clean (100) surface of copper, surface Cu atom (bonded to 8 Cu, and to C of the adsorbate; 0.1 Å above the adsorbate-free surface's top heavy atom; one of 2 alike) beside reacted MgCp2 (split into C5H5Mg (on Cu) and C5H5 (on Cu)), coverage 0.99 per nm²
functional: r2SCAN+rVV10
remark: other products may be lower
shortest Cu–Cu bond: 2.51 Å
longest Cu–Cu bond length: 2.58 Å
d(Cu–C_ads): 2.18 Å

initially clean Ir(111) after adsorption of 1.3 O atoms per nm², reaction O(g) → O(surface), 0.76 nm² cell
functional: RPBE//r2SCAN+rVV10
remark: r2SCAN+rVV10 missed its lab check
average reaction energy from zero to this coverage: -4.36 eV

additional iridium atom in the amorphous AlN matrix, charge -1, Fermi level at mid-gap, mean over cells' lowest sites
functional: PBEsol on r2SCAN geometries
remark: not checked against measurements; a learned potential made the glass
E_sol vs. bulk Ir: 2.41 eV
insertion energy relative to an isolated Ir atom: -5.96 eV

hydroxylated wz-ZnO(0001) (5.6 μ-OH nm⁻²), surface Zn atom (bonded to 4 O; 1.3 Å below the adsorbate-free surface's top heavy atom) beside intact adsorbed HCOOH, coverage 0.92 per nm²
functional: r2SCAN+rVV10
remark: the slab has an unscreened polarization field; at best metastable, as a reacted form is lower; a bond of the surface opens
smallest bond length d(Zn–O): 1.96 Å
distance from Zn to its farthest bonded O neighbor: 2.10 Å

fluorinated bixbyite In2O3(111) with 3.4 F/nm², reaction In(OiPr)* + F* + iPrOH(g) → In(OiPr)2* + HF(g) at a top In atom (originally bonded to 3 O and 3 F), 1.78 nm² cell
functional: RPBE//r2SCAN+rVV10
remark: not checked against measurements
ΔE_uptake of the ligand: 0.80 eV

amorphous indium zinc oxide with an atomic In:Zn ratio of 1:5, O atom (neighbours Zn at 1.94 Å (which has 4 O), Zn at 1.98 Å (4 O), Zn at 2.02 Å (3 O), Zn at 2.07 Å (4 O); 2.95 Å from the defect) at an O vacancy holding one H (charge +1; as H on metal; the missing O was bonded to 1 In and 3 Zn; nearest metals Zn at 2.0 Å, Zn at 2.2 Å, In at 2.6 Å, Zn at 2.7 Å and Zn at 3.2 Å)
functional: r2SCAN
remark: such values missed their lab check; a learned potential made the glass
¹⁷O quadrupolar coupling constant C_Q: -1.71 MHz
EFG tensor asymmetry: 0.27

O interstitial near the amorphous Al2O3/amorphous In3GaZn2O8 interface, 5.6 Å into the amorphous Al2O3 from interface 1, bonded to 1 Al + 1 O at charge 0, bonded to 3 Al at charge -2
functional: HSE06
remark: one site in one model; a metastable level; the defect moves or rebonds away from this site; its depth differs with its charge; this method missed its lab check; includes rebonding
ΔQ (-1/-2): 21.2 amu^½ Å

the reaction CH3CH2CH2CH2* → CH3CH2CH2CH* + H* on Al/Cu-terminated η2-CuAl(001) (axes b < c < a)
functional: rev-vdW-DF2
remark: this method missed its lab check; the barrier may be too low, as DFT didn't follow the whole path
activation energy from the adsorbed reactant: 1.83 eV

amorphous In-Ga oxide (In:Ga = 1:5), Ga atom (bonded to 4 O at 1.82 to 1.88 Å) (the higher in coupling of 2 such), defect-free, quenched sample 5
functional: r2SCAN
remark: such values missed their lab check; a learned potential made the glass
⁷¹Ga C_Q: 15.4 MHz
EFG tensor asymmetry: 0.72

ZrSiO4 (zirconium orthosilicate) in I41/amd, Y_Zr center, charge +1, spin 1, about C1 symmetry, nucleus: Y with 8 O at 2.20 to 2.61 Å, part of the defect, 2.61 Å from the atom with the most spin
functional: r2SCAN on HSE06 geometries
remark: the isotropic part lacks core polarization
A_iso(⁸⁹Y): 0.68 MHz
⁸⁹Y uniaxial hyperfine constant (A∥ − a_iso)/2: 0.53 MHz

bulk diffusion of H in Rh
functional: rev-vdW-DF2
remark: the same calculation in r2SCAN missed its lab check
activation energy for interstitial H migration: 0.39 eV

sublimation 1/2 Nb2(OiPr)8(OMe)2(s) → NbC13H31O5(g), molecular crystal, space group P-1, 1 formula unit per primitive cell, hypothetical packing copied from the Ta analogue
functional: r2SCAN+rVV10//rev-vdW-DF2
remark: the same calculation in rev-vdW-DF2 missed its lab check on differences between like compounds
static-lattice sublimation energy: 151.0 kJ mol⁻¹
latent heat of sublimation at 298 K: 147.1 kJ mol⁻¹

Hf2Si2O5N2 in non-crystalline form, reaction Si-N + HBr → Si-Br + H-N of one molecule with one Si-N bond, at one 1.78 Å bond picked for a low product and as typical, with the attacked Si bonded to 3 O and 1 N, and the leaving N to 3 Si at angles of 116° and 120° to the bond
functional: rev-vdW-DF2 on r2SCAN+rVV10 geometries
remark: not checked against measurements; a learned potential made the glass; other bonds change too; the search is unsure in glasses with a metal
pre-reaction complex (PRC) formation energy from the free gas molecule and the empty glass host: 2.50 eV

B on Zr's site in amorphous Ru50Zr50, mean over sites
functional: PBEsol on r2SCAN geometries
remark: not checked against measurements; a learned potential made the glass; only 1 site gave a value; sites were chosen for an easy hop of the host's atom
E_m into a neighbouring V_Zr: 0.37 eV

alpha-aluminium oxide, F_O-Ge_Al, in its lowest form at each charge
functional: DD-r2SCAN
remark: not checked against measurements
V_rel (q = 0): 11.2 Å^3
slope of the defect formation energy versus biaxial strain in the (001) plane (tensile positive) for charge state 0: -369 meV/%
minimum ∂E_form/∂ε over orientations, uniaxial tension along [100] with lateral relaxation, charge state 0: -158 meV/%
dE_f/dε for uniaxial stress ∥ [100] (ε > 0 in tension, q = 0, max. over orientations): -114 meV/%

m-hafnium dioxide, Ca_Hf-S_O, in its lowest form at each charge
functional: HSE06
remark: not checked against measurements
V_rel (q = 0): 16.0 Å^3
slope of the defect formation energy versus biaxial strain in the (001) plane (tensile positive) for charge state 0: -333 meV/%
formation energy change per unit tensile strain under [100] uniaxial stress, defect charge 0: -211 meV/%